Computed values

According to PBEsol, monoclinic BiCu2Sr2Sb (C2/m) has an energy of formation of -0.62 eV/atom.
According to vdW-DF2, monoclinic AgLiSb2O4 (Pm) has an energy of formation of -1.32 eV/atom.